Calculated properties

gaseous SiMe3Br, name: bromotrimethylsilane; ωB97X-D3(BJ); distance between the central Si atom and a coordinating C atom: 1.861 Å; interatomic distance d(Si-Br): 2.242 Å; Br–Si–C angle: 107 degrees; angle between two Si–C bonds: 112 degrees
bare Mo(110) surface, ordered monolayer of the thiol C11H24OS (R-SH → RS* + ½ H2, R = 11-hydroxyundecyl), 3.58 molecules per nm², 1 per cell; r2SCAN+rVV10 on rev-vdW-DF2 geometries (remark: this kind of calculation missed its lab check; such changes were mostly too negative); Φ_coated − Φ_uncoated: -1.43 eV
exchange reaction H2O2 + [WO3(OH)]⁻ ⇌ H2O + [WO2(O2)(OH)]⁻ in aq. solution, ligand, in any protonation state: peroxide; ωB97M-V/SMD//B3LYP-D4 with no outer waters (remark: not checked against measurements, and ωB97M-V/SMD's mean absolute error on binding constants is 8.1 log units); log Keq at 25 °C: 4.5; standard Gibbs energy of reaction (ΔrG°) at 25 °C: -25.9 kJ/mol
reaction AsOI2(g) + e⁻ → AsOI(g) + I⁻(g); CCSD(T)//ωB97X-D3(BJ) (remark: not checked against measurements); thermochemical threshold at 0 K: -2.64 eV
iridium (space group Fm-3m, #225), O-O pair (O off-centre on a vacant Ir site), 108-site supercell, 2.41 Å apart, on lattice sites 2.72 Å apart, sharing no host neighbours, one O beside 2 Ir, one O beside 3 Ir; DFT-r2SCAN; change in relaxation volume upon pair formation: -0.1 Å3; maximum displacement d_max of the host atoms: 0.14 Å; O QTAIM charge (lower of 2 unique values): -0.78 e; net Bader charge of oxygen, the higher of its 2 different values: -0.74 e; nearest-neighbor O–Ir distance (smaller of 2 distinct values): 1.94 Å; minimum O–Ir separation (largest of its 2 different values): 1.98 Å
α-cristobalite SiO2(101) with 4.9 single silanols per nm², surface O atom (bonded to Si, and to Al of the adsorbate; accepting an H bond from O; 0.2 Å below the adsorbate-free surface's top heavy atom) beside the adsorbed product of the step O-AlMe2* + O3 → O-AlMe(CH2-OOOH)* (earlier: AlMe3 monomer binds at O-H and loses Me as CH4), coverage 0.61 per nm²; r2SCAN+rVV10 (remark: the product may have lower forms); d(O–Si): 1.60 Å; r(O_surf–Al_ads): 1.76 Å; r(H···A) as hydrogen-bond acceptor from O–H: 2.18 Å
bare monoclinic HfO2(-111), F atom (in F5Mo; bonded to Mo; one of 2 alike) of the adsorbed product of the step MoF6 → MoF5* + F*, coverage 0.76 per nm²; r2SCAN ΔSCF on r2SCAN+rVV10 geometries (remark: not checked against measurements; the product may have lower forms); F 1s core-level shift with respect to Mo-bound F in gaseous MoF6: -3.27 eV; initial-state contribution to the fluorine 1s chemical shift from fluorine bonded to molybdenum in MoF6 vapour: -1.99 eV; electronic relaxation part of the fluorine 1s XPS shift, referenced to F attached to Mo in MoF6 vapour: -1.28 eV
SnS-structured monolayer SnTe, uniform polarization reversal at fixed lattice; r2SCAN+rVV10 (remark: not checked against measurements); polarisation switching barrier: 10.71 meV per 4-atom cell